First-principles data

formula; system; method; remark; reverse activation barrier from the separately adsorbed products [eV]
dissociation step O2(a) → 2 O(a) over Rh(211) with an adlayer of 2.8 CH2CHCH2 per nm²; surface cell area 1.07 nm²; RPBE//rev-vdW-DF2; the layer rearranges into a higher form than its reference, and a lower one may exist; 1.97
reaction SiH3CH3* → SiH2CH3* + H* on Si-terminated CoSi2(111) precovered with 2.7 Me-amd per nm²; 1.49 nm² cell, Me-amd: N,N'-dimethylacetamidinate; RPBE//rev-vdW-DF2; "an adsorbed state may be short-lived; the layer rearranges into a lower form than its reference; the layer has a lower arrangement that the search missed; counts from the reactant's rearranged layer; the top may be too high, as its layer is in a higher form than the reactant's"; 1.91